Calculated properties

gas-phase dissociative electron attachment e⁻ + Sn(allyl)Me3 → SnMe3⁻ + allyl; r²SCAN-D4//ωB97X-D3(BJ) (remark: not checked against measurements); thermodynamic energy threshold E_thr at 0 K 0.50 eV
gas-phase dissociative electron attachment e⁻ + Si(NMe2)(OMe)3 → Si(NMe2)(OMe)2 + OCH3⁻; r²SCAN-D4//ωB97X-D3(BJ) (remark: not checked against measurements); thermodynamic energy threshold E_thr at 0 K 3.49 eV
gas-phase dissociative ionization e⁻ + MoO(OMe) → MoO⁺ + OCH3 + 2 e⁻; PBE0-D3(BJ)//ωB97X-D3(BJ) (remark: not checked against measurements; a ground state's spin is unsure); thermodynamic energy threshold E_thr at 0 K 11.96 eV
dissociative electron attachment to gas-phase W(CO)2(NO) producing W(CO)2⁻ and NO; ωB97M-V//ωB97X-D3(BJ) (remark: not checked against measurements; spin-contaminated); thermodynamic energy threshold E_thr at 0 K 1.39 eV
dissociative ionization of gaseous TeHCl into TeCl + H⁺ + 2 e⁻ by electron impact; CCSD(T)//ωB97X-D3(BJ) (remark: not checked against measurements); thermodynamic energy threshold E_thr at 0 K 16.18 eV
gas-phase ion-pair formation e⁻ + MeOH → CH2OH⁺ + H⁻ + e⁻, parent molecule: methanol; CCSD(T)//ωB97X-D3(BJ) (remark: not checked against measurements); thermodynamic energy threshold E_thr at 0 K 10.86 eV
gas-phase dissociative electron attachment e⁻ + RuCpCl(CO)2 → RuCp(CO)2⁻ + Cl; PBE0-D3(BJ)//ωB97X-D3(BJ) (remark: not checked against measurements); thermodynamic energy threshold E_thr at 0 K 1.52 eV
the gas-phase dissociative ionization e⁻ + SeCl(OiPr) → Se(OiPr) + Cl⁺ + 2 e⁻; B2GP-PLYP-D3(BJ)//ωB97X-D3(BJ) (remark: not checked against measurements); thermodynamic energy threshold E_thr at 0 K 15.44 eV
gas-phase dissociative ionization e⁻ + Si(OH)2(OEt) → Si(OH)(OEt)⁺ + OH + 2 e⁻; CCSD(T)//ωB97X-D3(BJ) (remark: not checked against measurements); thermodynamic energy threshold E_thr at 0 K 12.10 eV
electron-induced heterolytic cleavage TiFCl3 → TiCl3⁺ + F⁻ in the gas phase; CCSD(T)//ωB97X-D3(BJ) (remark: not checked against measurements; some of this molecule's thresholds have a large triples correction); thermodynamic energy threshold E_thr at 0 K 11.10 eV
the gas-phase dissociative electron attachment e⁻ + CH3CF2CH3 → CH3CF2⁻ + CH3, parent molecule: 2,2-difluoropropane; r²SCAN-D4//ωB97X-D3(BJ) (remark: not checked against measurements); thermodynamic energy threshold E_thr at 0 K 3.20 eV
gas-phase dissociative electron attachment e⁻ + SiMe(OMe)3 → Si(OMe)3 + CH3⁻; B2GP-PLYP-D3(BJ)//ωB97X-D3(BJ) (remark: not checked against measurements); thermodynamic energy threshold E_thr at 0 K 4.10 eV
the gas-phase dissociative electron attachment e⁻ + COI2 → CI2 + O⁻; ωB97M-V//ωB97X-D3(BJ) (remark: not checked against measurements); thermodynamic energy threshold E_thr at 0 K 5.95 eV
the gas-phase ion-pair formation e⁻ + (CH2SiH3)2 → CH2SiH3⁺ (rearranged) + CH2SiH3⁻ + e⁻, parent molecule: 1,4-disilabutane; ωB97M-V//ωB97X-D3(BJ) (remark: not checked against measurements); thermodynamic energy threshold E_thr at 0 K 9.38 eV
gas-phase dissociative ionization e⁻ + SnEt2 → SnEt + C2H5⁺ + 2 e⁻; PBE0-D3(BJ)//ωB97X-D3(BJ) (remark: not checked against measurements); thermodynamic energy threshold E_thr at 0 K 10.24 eV
gas-phase dissociative ionization e⁻ + MgH(NHMe) → MgH⁺ + NHMe + 2 e⁻; r²SCAN-D4//ωB97X-D3(BJ) (remark: not checked against measurements); thermodynamic energy threshold E_thr at 0 K 10.01 eV